With B3LYP-D4/C-PCM with 12 explicit outer waters, we obtain for the monoanion [TiF(OH)4(H2O)]⁻ in water solution (singlet state, octahedral geometry) an average titanium–fluorine bond length of 1.952 Å, a mean titanium–oxygen distance for coordinated OH⁻ of 1.895 Å, a d_avg(Ti–OH₂) of 2.595 Å, a number of solute–H···OH₂ hydrogen bonds to the outer waters of 5 and a no. of H-bonds accepted from outer H₂O of 9.
Calculations on the gas-phase ion-pair formation e⁻ + MoO(NH2) → Mo(NH2)⁺ + O⁻ + e⁻ with CCSD(T)//ωB97X-D3(BJ) (remark: not checked against measurements; some of this molecule's thresholds have a large triples correction) yield a thermodynamic threshold (T = 0 K) of 12.01 eV.
Calculations on HfO2 (polar orthorhombic Pca2₁) doped with Mg on 3.12% of the cation sublattice and charge-balanced by vacancies on 1.56% of O sites (film orientation (001), +1% biaxial strain, Hf31MgO63 simulation cell, one quasi-random structure) with DFT (PBEsol) (remark: not checked against measurements) yield a mean static relative permittivity at constant strain of 23.1, a κ along the surface normal of the film (static, fixed strain) of 23.4, a tr(ε_∞)/3 of 5.05, an ε_aa(0) at fixed strain, a being the long axis of 20.4, a static relative permittivity ε_r along the b axis at constant strain of 25.5 and an ε_cc(0) at fixed strain, c being the polar axis of 23.4.
With r2SCAN ΔSCF on r2SCAN+rVV10 geometries, we obtain for an N atom (bonded to 2 H and N, and to Ti of the surface; one of 2 alike) of intact adsorbed N2H4 on clean (100) surface of TiN (surface coverage 0.86 nm⁻²) (remark: not checked against measurements) a N 1s core-level shift relative to N bonded to 2 H and one N in gas-phase N2H4 after adding the work function of the adsorbate-free surface of -1.64 eV, a N 1s core-level shift in the initial-state approximation (referenced to N bonded to 2 H and N in gas-phase N2H4, with the pre-adsorption work function added) of 1.91 eV and a final-state term of the N 1s CLS (ref. N bound to 2 H and N in N2H4 gas, adsorbate-free surface WF added) of -3.55 eV.
With r2SCAN+rVV10, we obtain for a free-standing (100) film of 6 cation layers cut from polar orthorhombic (Pca21) ZrO2 (polar axis c, at +1.5% biaxial strain, bare) (remark: not checked against measurements; it may have no barrier to the lower form; only metastable) a surface stress f along the 5.14 Å cell axis (f > 0 for tension) of 1.01 N/m, a surface stress ⊥ 5.14 Å cell edge (+ tensile, − compressive) of 1.04 N/m and an absolute value of the shear surface stress τ_xy with x parallel to the 5.14 Å lattice vector of 5.65 N/m.
With RPBE//r2SCAN+rVV10, we obtain for the reaction Al* + 3 F* + 2 NH3(g) → Al vacancy + AlF3(NH3)2(g) at a top Al atom (originally bonded to 2 O and 2 F) on amorphous Al2O3 film surface carrying 7.2 fluorine atoms per nm² (periodic surface cell, 1.11 nm² in area) (remark: not checked against measurements; one patch of a glass that a learned potential made; the surface is metastable, as it has a lower form) an overall reaction energy per removed atom of -0.36 eV.
Calculations on the 18 Ga atoms in a-InGaZnO (In:Ga:Zn = 2:1:1) (non-defective cell, melt-quench realization 7) with LAK on r2SCAN geometries (remark: such values missed their lab check; a learned potential made the glass) yield a mean absolute C_Q(⁷¹Ga) (all sites) of 17.2 MHz, a magnitude of the ⁷¹Ga quadrupole coupling constant C_Q averaged over the 15 atoms with 4 O nearest neighbors of 17.6 MHz and a magnitude of the ⁷¹Ga quadrupole coupling constant C_Q averaged over the 3 atoms with 5 O nearest neighbors of 15.0 MHz.
With r2SCAN+rVV10//rev-vdW-DF2, we obtain for the reaction cyclo[C(CCH2)CCHCHCH]* → cyclo[CCCHCHCH]* + CH2C* on Ru/Si-terminated CsCl-type RuSi(110) (remark: the same calculation in rev-vdW-DF2 missed its lab check) an E_TS − E_IS, with the adsorbed reactant as initial state of 1.79 eV.